First-principles data

ordered Mg0.5Zn2.5Al2N4 (C2)
functional: PBEsol
remark: doubtful: the cell and its end members may not have kept one structure
mixing enthalpy with respect to C2/c Mg3Al2N4 and C2/c Zn3Al2N4: 16.43 meV atom⁻¹

ordered Mg2.5Zn0.5Al2N4 (P1)
functional: PBEsol
remark: doubtful: the cell and its end members may not have kept one structure
mixing enthalpy with respect to C2/c Mg3Al2N4 and C2/c Zn3Al2N4: 11.75 meV atom⁻¹

Mg3Zn3Al4N8 (C2)
functional: r2SCAN
remark: doubtful: the cell and its end members may not have kept one structure
mixing enthalpy with respect to C2/c Mg3Al2N4 and C2/c Zn3Al2N4: 25.95 meV atom⁻¹